Within harmonic transition-state theory on RPBE//rev-vdW-DF2, the SiH3–Cl bond-breaking step SiH3Cl* → SiH3* + Cl* on Si-terminated Mo3Si(110) with 3.7 N(CH3)2 nm⁻² preadsorbed (supercell area of 1.35 nm²) (remark: an adsorbed state may be short-lived; the layer rearranges into a higher form than its reference, and a lower one may exist; the search may have missed a lower arrangement of the layer) is found to have a log10 of the rate constant of the forward reaction in s⁻¹ at 200 °C of 3.3, a log10 of the rate constant of the forward reaction in s⁻¹ at 300 °C of 5.1 and a log10 of the rate constant of the forward reaction in s⁻¹ at 400 °C of 6.4. the aqueous cleavage of the Si-Si bond of Si(OH)-Si at a corner of a ten-atom cage cut from silicon and capped with H, as on a (111) face (a cluster model of silicon) by water (helped by H3PO4) (3 further explicit waters, etchant at 1 mol/L, associative path) was studied in ωB97M-V/SMD//B3LYP-D4 (remark: this method missed its lab check; no saddle was found, so a constrained structure stands in for it; in ωB97M-V/SMD it lies below a neighboring minimum, so is no barrier from that side), where its Gibbs free energy of TS2 (Si–Si bond cleavage) relative to the separated reactants at 25 °C equals 97.8 kJ/mol.